ZnO, sulfur–vacancy defect pair (SO–VZn), charge +1, spin 1/2, about C1 symmetry, nucleus: Zn with 4 O at 1.94 to 1.98 Å, 3.57 Å from the atom with the most spin
functional: HSE06
remark: the isotropic part lacks core polarization
⁶⁷Zn Fermi contact parameter a: -6.61 MHz
axial hyperfine parameter b(⁶⁷Zn) (where A∥ = a + 2b): 0.91 MHz